an extra Ga atom in amorphous AlN, charge +3, mean over cells' lowest sites; r2SCAN (remark: this method missed its lab check; a learned potential made the glass); distance from Ga to its nearest atom: 1.91 Å
extra Ga atom in borosilicate glass with four B to 15 Si, q = +1, ensemble mean over amorphous models, lowest-energy site in each; r2SCAN (remark: this method missed its lab check; the glass is a bond-switching model); distance from Ga to its nearest atom: 2.50 Å
interstitial Ga in amorphous Al$_{2}$O$_{3}$, q = 0, ensemble mean over amorphous models, lowest-energy site in each; r2SCAN (remark: this method missed its lab check; a learned potential made the glass; charge or spin leaves the guest in some cells); distance from Ga to its nearest atom: 2.14 Å